Q: What does PET-MAD-S 1.6 (machine-learned potential) give for Mo3In in No. 225 (remark: doubtful: the cell and its end members may not have kept one structure)?
A: The enthalpy of mixing ΔH_mix with respect to pure Im-3m molybdenum and Im-3m indium is 332.1 meV per atom.